[r²SCAN+rVV10] Ta₂O₅ glass, reaction Ta-O + H2O → Ta-OH + H-O of one molecule with one Ta-O bond, at the bond site of the lowest-energy saddle point identified (remark: barely checked against measurements; a learned potential made the glass; probably about 0.2 eV too low, to judge by coupled cluster on molecules; the search is unsure in glasses with a metal; the attacked bond doesn't fully break; includes the molecule's move from another atom, where it may react more easily): activation barrier (from the molecule's lowest state beside the bond) = 0.37 eV
[optB88-vdW//r²SCAN+rVV10] Ru(0001) (clean surface), reaction Ta(NtBu)(NMe2)3 → Ta(NtBu)(NMe2)2* + NMe2* (Ta(NtBu)(NMe2)3 = (tert-butylimido)tris(dimethylamido)tantalum), 1.01 nm² supercell (remark: r2SCAN+rVV10 missed its lab check on barriers; crowded by its periodic images): activation barrier (from the adsorbed state) = 0.39 eV, transition-state energy (relative to the separated reactants) = -2.93 eV
[HSE06-D3(BJ)//r²SCAN+rVV10] amorphous SiO₂ with 4.1 OH/nm², reaction O-H* + Si(OH)(OtBu)3 → O-Si(OtBu)3* + H2O (Si(OH)(OtBu)3 = tris(tert-butoxy)(hydroxy)silane), 1.45 nm² supercell (remark: r2SCAN+rVV10 missed its lab check on barriers; one patch of a glass that a learned potential made; the slab has a lower form): activation barrier (from the adsorbed state) = 1.74 eV, transition-state energy (relative to the separated reactants) = 0.11 eV
[ωB97M-V//r²SCAN+rVV10] H-covered Si(001)-2×1, strained by −3.0% in its plane, reaction GeH4(g) + H* → GeH3* + H2(g) (exchange with a surface group; the two bonds swap partners) at a surface Si atom, 2.22 nm² cell (remark: not checked against measurements; a lower path may exist): activation barrier (from the adsorbed state) = 2.97 eV, transition-state energy (relative to the separated reactants) = 2.73 eV, reverse barrier (from the adsorbed products) = 3.05 eV, overall barrier (largest rise from any state to a later one, desorption included) = 2.97 eV
[r²SCAN on r²SCAN+rVV10 geometries] amorphous hydrogenated silicon with 10 at.% hydrogen content (simulated as H₁₂Si₁₀₈), reaction Si-H + H2 → Si-H + H2 of one molecule with one Si-H bond, at one 1.49 Å bond picked for a low transition state, with the attacked Si bonded to 2 H and 2 Si, and the leaving H to 1 Si (remark: barely checked against measurements; a learned potential made the glass; other bonds change too; probably about 0.2 eV too low, to judge by coupled cluster on molecules; the highest of 2 saddles; a higher saddle may lie on the way): activation barrier (from the molecule's lowest state beside the bond) = 2.04 eV
[rev-vdW-DF2//r²SCAN+rVV10] Re(0001) with 3.8×10¹⁴ cm⁻² Cl adsorbed on the terrace, etch step *ReCl3 + *Cl → ReCl4(g) (the Re is an adatom, and takes Cl from the terrace), 1.05 nm² surface cell (remark: not checked against measurements; a higher saddle may lie on the way; a structure isn't fully relaxed; the path was followed in a higher electronic state): activation barrier = 0.72 eV, reverse barrier (from the adsorbed products) = 0.29 eV
[HSE06-D3(BJ)//r²SCAN+rVV10] H-capped In₀.₅Ga₀.₅P(001)-2×2, reaction Mg(C5H5)2(g) + H* → MgC5H5* + C5H6(g) (exchange with a surface group; the molecule's C atom bonds to the surface group's H atom, and the rest of the molecule stays on the surface) at a surface P atom, one H atom per surface dimer, 1.28 nm² supercell (remark: not checked against measurements; one random arrangement of the alloy): activation barrier (from the adsorbed state) = 0.73 eV, transition-state energy (relative to the separated reactants) = -0.38 eV, reverse barrier (from the adsorbed products) = 0.14 eV, overall barrier (largest rise from any state to a later one, desorption included) = 1.03 eV
[rev-vdW-DF2//r²SCAN+rVV10] amorphous HfO₂ with 6.7 OH/nm², reaction C6H5S* + H* → PhSH at a full inhibitor layer of benzenethiol (bound by PhSH + OH* → C6H5S* + H2O; 4.2 per nm²), 1.19 nm² supercell (remark: r2SCAN+rVV10 missed its lab check on layers' densities and losses; one patch of a glass that a learned potential made): activation barrier = 0.46 eV, reaction energy (to the adsorbed products) = 0.14 eV, reaction energy (to the separated products) = 1.24 eV, desorption energy of the gaseous product = 1.10 eV
[r²SCAN+rVV10] AlN(10-10), with one NH2 on each top Al and one H on each top N, reaction N-H* + N-AlEt2* → (N)2AlEt* + C2H6 (later ligand exchange; following N-H* + AlEt3 → N-AlEt2* + C2H6; the grafted Al is bonded to one N and one NH2 of the surface), 0.93 nm² cell (remark: this method missed its lab check on barriers; a higher saddle may lie on the way; a lower path may exist): activation barrier = 1.35 eV, reverse barrier (from the adsorbed products) = 0.85 eV
[rev-vdW-DF2//r²SCAN+rVV10] Mo(110) (clean surface), reaction C6H17N2Si* + H2O → SiMe2(NMe2)2 + OH* at a full inhibitor layer of bis(dimethylamino)dimethylsilane (bound by SiMe2(NMe2)2 → SiC6H17N2* + ½ H2; 2.0 per nm²), 1.54 nm² supercell (remark: r2SCAN+rVV10 missed its lab check on layers' densities and losses; includes a rearrangement of the surface): activation barrier (from the adsorbed state) = 0.58 eV
[HSE06-D3(BJ)//r²SCAN+rVV10 with a ωB97M-V cluster correction] Ge(001)-2x1:H, reaction Si (second layer) + Ge (top layer) → Si (top layer) + Ge (second layer) (direct exchange between the top two layers; the two bonded atoms swap places directly, with no adatom or vacancy to help), 2.56 nm² surface cell (remark: not checked against measurements): activation barrier = 3.26 eV, reverse barrier = 3.41 eV
[r²SCAN+rVV10] bare TiN(100), reaction MoCl5 → MoCl5* (between the inhibitors) at a full inhibitor layer of aniline (bound by aniline → C6H6N* + ½ H2; 4.5 per nm²), 1.78 nm² cell (remark: not checked against measurements; its electronic state is in doubt; the adsorbed precursor is ionized, so this holds only at about one per cell; the top may be a constrained point on the way into the layer): activation barrier (from the adsorbed state) = 1.19 eV
[rev-vdW-DF2//r²SCAN+rVV10] bare W(110), reaction BH3 → BH2* + H* (dissociative adsorption), 1.13 nm² cell (remark: r2SCAN+rVV10 missed its lab check on barriers): activation barrier (from the adsorbed state) = 0.39 eV, transition-state energy (relative to the separated reactants) = -2.74 eV, reverse barrier = 0.37 eV
[HSE06-D3(BJ)//r²SCAN+rVV10] clean GaP(110), reaction PH3(g) → PH2* + H* (dissociative adsorption; PH2 goes to the Ga atom and H to the P atom) at two bonded surface atoms (bare Ga and bare P), 1.25 nm² cell (remark: r2SCAN+rVV10 missed its lab check on barriers): activation barrier (from the adsorbed state) = 1.31 eV, transition-state energy (relative to the separated reactants) = 0.31 eV, reverse barrier = 1.31 eV
[RPBE//r²SCAN+rVV10] (0001) face of beta-Si₃N₄ carrying 6.0 NH₂ and 6.0 NH groups per square nanometer, etch step (*N)2(*NH)TiF + HF(g) + H2O(g) → (*N)2TiF2···*NH2 + H2O(g) (HF adding across the Ti-N back bond (to *NH), with H2O as the proton's relay; Ti in place of the reacting Si atom), 1.50 nm² surface cell (remark: r2SCAN+rVV10 missed its lab check on barriers; a lower path may exist): activation barrier (from the adsorbed state) = 1.29 eV, transition-state energy (relative to the separated reactants) = 0.56 eV, reverse barrier (from the adsorbed products) = 0.46 eV
[r²SCAN+rVV10] hydroxylated m-ZrO₂(1̄11), bridging OH coverage 4.5 nm⁻², reaction O-H* + HfCp(OMe)3 → O-Hf(OMe)3* + CpH (HfCp(OMe)3 = (cyclopentadienyl)trimethoxohafnium), 1.33 nm² supercell (remark: this method missed its lab check on barriers; includes a rearrangement of the surface): activation barrier (from the adsorbed state) = 0.88 eV
[r²SCAN+rVV10] clean GaAs(001)-β2(2×4), reaction In(CH3)3(g) → In(CH3)2* + CH3* (dissociative adsorption) at the two atoms of one dimer (bare As and bare As), the dimer is a top one, 2.55 nm² cell (remark: this method missed its lab check on barriers): activation barrier (from the adsorbed state) = 1.14 eV, transition-state energy (relative to the separated reactants) = 0.43 eV, reverse barrier = 1.98 eV, overall barrier (largest rise from any state to a later one) = 1.14 eV
[rev-vdW-DF2//r²SCAN+rVV10] InGaZnO₄ (amorphous, clean surface), etch step Br2(g) → Br (on 1 In and 1 Zn) + Br (on 1 O) (Br2 breaking its Br-Br bond), 1.16 nm² surface cell (remark: not checked against measurements; a lower path may exist; one patch of a glass that a learned potential made): activation barrier (from an intermediate) = 0.33 eV, transition-state energy (relative to the separated reactants) = -0.86 eV, reverse barrier (from an intermediate) = 0.02 eV, overall barrier (largest rise from any state to a later one) = 0.46 eV
[rev-vdW-DF2//r²SCAN+rVV10] Ge(100)-(2×1) with two H per dimer, one on each dimer atom, reaction BuSH → SBu* + H* (by S-H scission; BuSH = butanethiol), 1.28 nm² supercell (remark: r2SCAN+rVV10 missed its lab check on barriers): activation barrier (from the adsorbed state) = 1.15 eV, transition-state energy (relative to the separated reactants) = 0.79 eV
[rev-vdW-DF2//r²SCAN+rVV10] amorphous Si₂N₂O substrate exposing 1.7 NH₂, 3.4 OH and 3.4 NH sites per square nanometer, reaction OH* + BuSH → SBu* + H2O (BuSH = butanethiol), 1.18 nm² supercell (remark: r2SCAN+rVV10 missed its lab check on barriers; its edge-sharing tetrahedra may be unusually reactive; one patch of a glass that a learned potential made; the slab has a lower form): activation barrier (from the adsorbed state) = 1.44 eV, transition-state energy (relative to the separated reactants) = 0.77 eV
[r²SCAN+rVV10] amorphous WO₃ with 4.1 OH/nm² (model of the native oxide on W), reaction O-[C5H13O2Si]* + Hf(NMe2)4 → O-Hf(NMe2)3* + [C5H13O2Si]NMe2 (Hf(NMe2)4 = tetrakis(dimethylamido)hafnium) at a full inhibitor layer of trimethoxy(propyl)silane (bound by Si(nPr)(OMe)3 + H* → SiC5H13O2* + CH4O; 2.0 per nm²), 1.46 nm² supercell (remark: not checked against measurements; from a constrained structure, not a true saddle; its electronic state is in doubt; one patch of a glass that a learned potential made): activation barrier (from the adsorbed state) = 2.16 eV
[ωB97M-V//r²SCAN+rVV10] H-covered Si0.75Ge0.25(001)-2×1, strained to the lattice of Si (−1.0%), reaction H* + H* → H2(g) (recombinative desorption) at the two atoms of one dimer (Ge-H and Ge-H), 2.36 nm² cell (remark: r2SCAN+rVV10 missed its lab check on barriers; one random arrangement of the alloy): activation barrier = 2.56 eV, reverse barrier (from the adsorbed products) = 1.01 eV
[r²SCAN on r²SCAN+rVV10 geometries] Si₃₆F₈O₆₈ model of FSG (SiOF) containing 7 atom % F, reaction Si-F + HBr → Si-Br + HF of one molecule with one Si-F bond, at the bond site of the lowest-energy saddle point identified (remark: barely checked against measurements; the glass is a bond-switching model; probably about 0.2 eV too low, to judge by coupled cluster on molecules): activation barrier (from the molecule's lowest state beside the bond) = 1.85 eV
[HSE06-D3(BJ)//r²SCAN+rVV10] fluorinated β-Ga2O3(010), with 11.6 F per nm², ligand transfer F* + Hacac → acac* + HF, which hands acac to a top Ga atom (originally bonded to 3 F and 2 O), 1.37 nm² cell (remark: r2SCAN+rVV10 missed its lab check on barriers; a lower path may exist; the saddle may be that of another motion; the surface is metastable, as it has a lower form): activation barrier (from the adsorbed state) = 0.90 eV, transition-state energy (relative to the separated reactants) = -0.98 eV, reverse barrier (from the adsorbed products) = 0.42 eV, overall barrier (largest rise from any state to a later one, desorption included) = 1.01 eV
[r²SCAN+rVV10] otherwise clean GaN(10-10), reaction Cl* + H* → HCl(g) (recombinative desorption) at two top atoms that surface each other across a trough (Ga-Cl and N-H), 1.32 nm² cell (remark: this method missed its lab check on barriers; no saddle was found): activation barrier = 2.87 eV
[rev-vdW-DF2//r²SCAN+rVV10] Cu₂O(100) with 5.6 bridging OH/nm² (model of native copper oxide), reaction WF6 → WF5* + F* (with one of the surface's OH pulled off it and onto the W in the product's settled form, so that the unit has no bond to the surface), 1.43 nm² supercell (remark: r2SCAN+rVV10 missed its lab check on barriers; a lower path may exist): activation barrier (from the adsorbed state) = 0.75 eV, transition-state energy (relative to the separated reactants) = 0.30 eV
[RPBE//r²SCAN+rVV10] Pt(111) (clean surface), reaction MoCp2H2 → C10H11Mo* + H* (by C-H scission; MoCp2H2 = bis(cyclopentadienyl)dihydridomolybdenum), 1.07 nm² supercell (remark: r2SCAN+rVV10 missed its lab check on barriers; its electronic state is in doubt; the adsorbed molecule has a nearly broken bond): activation barrier (from the adsorbed state) = 0.29 eV
[rev-vdW-DF2//r²SCAN+rVV10] Cu(111) (clean surface), reaction SiH4 → SiH3* + H*, 0.88 nm² supercell (remark: r2SCAN+rVV10 missed its lab check on barriers; the saddle may be that of another motion): activation barrier (from the adsorbed state) = 0.02 eV, transition-state energy (relative to the separated reactants) = -0.19 eV, largest barrier from a minimum on the path itself = 0.10 eV
[rev-vdW-DF2//r²SCAN+rVV10] amorphous TiO₂ with 4.1 OH/nm², reaction O-H* + RuO4 → O-RuO3(OH)*, 1.46 nm² supercell (remark: r2SCAN+rVV10 missed its lab check on barriers; one patch of a glass that a learned potential made): activation barrier (from the adsorbed state) = 1.18 eV, transition-state energy (relative to the separated reactants) = 0.72 eV
[HSE06-D3(BJ)//r²SCAN+rVV10] H-capped InP(001)-2×2, reaction Mg(C5H5)2(g) + H* → MgC5H5* + C5H6(g) (exchange with a surface group; the molecule's C atom bonds to the surface group's H atom, and the rest of the molecule stays on the surface) at a surface P atom, one H atom per surface dimer, 1.39 nm² supercell (remark: not checked against measurements): activation barrier (from the adsorbed state) = 0.74 eV, transition-state energy (relative to the separated reactants) = -0.38 eV, reverse barrier (from the adsorbed products) = 0.22 eV, overall barrier (largest rise from any state to a later one, desorption included) = 1.07 eV
[rev-vdW-DF2//r²SCAN+rVV10] H/Si(001)-(2×1), H-covered everywhere but the reaction site, reaction Ge2H6(g) → GeH3* + GeH3* (dissociative adsorption; GeH3 goes to the Ga atom and GeH3 to the Si atom) at the two atoms of one dimer (bare Si and bare Ga), 2.36 nm² surface cell (remark: r2SCAN+rVV10 missed its lab check on barriers): activation barrier (from the adsorbed state) = 0.60 eV, transition-state energy (relative to the separated reactants) = 0.10 eV, reverse barrier = 1.18 eV, overall barrier (largest rise from any state to a later one) = 0.60 eV
[PBE0-D3(BJ) on r²SCAN+rVV10 geometries] Si₂₈B₂₄N₅₄C₈H₁₀ model of amorphous SiBCN with 8 at.% hydrogen, reaction Si-C + NH3 → Si-NH2 + H-C of one molecule with one Si-C bond, at the bond site of the lowest-energy saddle point identified (remark: barely checked against measurements; the glass is a bond-switching model; this glass's gap and easiest reactions may be those of defects; probably about 0.2 eV too low, to judge by coupled cluster on molecules; the attacked bond doesn't fully break): activation barrier (from the molecule's lowest state beside the bond) = 1.43 eV